First-principles data

Rb2YP2S7 in C2 was studied in r2SCAN+rVV10 shifted to the HSE06 gap, where its refractive index n (λ → ∞) equals 2.15, its electronic part of the relative permittivity (ε_el) equals 4.61, its 589 nm refractive index equals 2.23, its birefringence in the long-wavelength limit equals 0.114, its Δn at 589 nm equals 0.135 and its ν_d equals 19.
Within HSE06, V2Sb(PO4)3 in C2/c is found to have a calculated lowest direct bandgap of 3.21 eV and a calculated band gap in the presence of spin-orbit coupling of 3.12 eV.
HfRh5Al4 in P4/mmm was studied in r2SCAN, where its enthalpy of formation equals -1.11 eV per atom.
MgV4O10 in Pm was studied in r2SCAN+U, where its calculated lowest direct bandgap equals 1.14 eV.
NaCuPu2O8 in P-1 was studied in r2SCAN, where its N(E_F) with SOC equals 0.06 per eV per atom.
Zr6NbIn5 in Cmmm was studied in r2SCAN, where its real part of the dielectric function at 633 nm equals 3.6 and its dielectric loss factor ε″ at 633 nm wavelength equals 22.
Within r2SCAN, Cs2GeF4 in P2_1/m is found to have a hole eff. mass (16° from [10−1]) of 9.0 mₑ, a m*_h,b of 15 mₑ and a hole effective mass along [101] of 17 mₑ.
Hf2AsP in P6_3/mmc was studied in r2SCAN, where its real part of the dielectric function at 633 nm equals 2.5 and its dielectric loss factor ε″ at 633 nm wavelength equals 16.
Within r2SCAN, NiCu6Au in P4/mmm is found to have a volume-specific absorption cross-section σ_abs/V of a small sphere in H₂O (400–700 nm) of 21 μm²/μm³ and a volume-specific absorption cross-section σ_abs/V of a small sphere in H₂O (700–1350 nm) of 3.3 μm²/μm³.
Rb2CuAuH6 in I4/mmm was studied in r2SCAN, where its enthalpy of formation equals -0.16 eV per atom.
Within r2SCAN+U, VSe2O6 in P4cc is found to have a valence-band effective DOS at 300 K of 1.3e+21 cm⁻³, a splitting between the top valence band and the next same-spin band of 0.00 eV and an energy separation between the spin-up and spin-down valence-band maxima of 0.07 eV.
Within r2SCAN+rVV10, CaMo2O5(SeO3)2 in P-1 is found to have a modulus of rigidity of 28.6 GPa, a Young's modulus E of 70.3 GPa, a lateral contraction ratio ν of 0.23, a crystallographic density D_x of 4.22 g/cm³, a K of 34.1 GPa and an A_U of 2.3.
Ba3ZnSi2 in P2_1/c was studied in r2SCAN, where its enthalpy of formation equals -0.42 eV per atom.
Within r2SCAN, NbV4Sn in F-43m is found to have a R at λ = 450 nm of 55 %, a R at λ = 550 nm of 61 %, a R at λ = 633 nm of 60 % and a R at λ = 650 nm of 62 %.
La3IrAs in Cmcm was studied in r2SCAN+rVV10, where its electric field gradient V_zz at As equals -4.98 ×10²¹ V/m², its EFG asymmetry parameter η at the As site equals 0.99, its absolute value of the nuclear quadrupole coupling constant of arsenic equals 37.5 MHz and its highest As NQR frequency equals 21.6 MHz.
Ti3FeRh2Al3 in P-62m was studied in r2SCAN, where its ω_p equals 2.36 eV, its rms electron group velocity at E_F equals 2.94 ×10⁵ m/s, its bulk resistivity × electron mean free path equals 28.1 ×10⁻¹⁶ Ω m², its lowest Drude plasma frequency equals 1.99 eV, its maximum Drude plasma frequency equals 2.96 eV and its ρ_0λ along the best axis equals 17.7 ×10⁻¹⁶ Ω m².